Calculations on gaseous Hf(NMe2) with PBE0-D3(BJ) yield a dipole moment of 1.43 D, a HOMO energy of -4.12 eV, a computed HOMO-LUMO gap of 2.83 eV, a zero-point energy of 212.2 kJ/mol, a standard entropy at 298 K of 334 J/(mol K) and a harmonic wavenumber of the strongest infrared band of 2991 cm-1.
Calculations on gaseous ZnMeBr with PBE0-D3(BJ) yield a dipole moment of 2.35 D, a HOMO energy of -8.16 eV, a computed HOMO-LUMO gap of 7.35 eV, a zero-point energy of 95.7 kJ/mol, a standard entropy at 298 K of 301 J/(mol K) and a harmonic wavenumber of the strongest infrared band of 714 cm-1.